Calculated properties

## PbC$_{4}$NH$_{5}$S$_{2}$ [No. 2]
HSE06 hybrid DFT results
calculated least direct gap: 3.15 eV
calculated band gap with spin-orbit coupling: 2.65 eV
calculated least direct gap with spin-orbit coupling: 2.80 eV

## YAu2Al [P63/mmc]
r2SCAN meta-GGA results
interband ε2 (0.5 eV): 32
interband ε2 (0.75 eV): 50
interband ε2 (1 eV): 44
interband ε2 (1.25 eV): 27
interband ε2 (1.5 eV): 13
interband ε2 (2 eV): 11